Computed values

Nb12PtSn3 (Pmmm, orthorhombic) / r2SCAN meta-GGA / electron occupation of the 5p subshell per tin atom 2.8 / E_F-referenced center of mass of the occupied Sn 5p partial DOS -3.37 eV
PtAuSn4 (P4/mmm, tetragonal) / r2SCAN meta-GGA / mean atomic volume 24.0 Å3/atom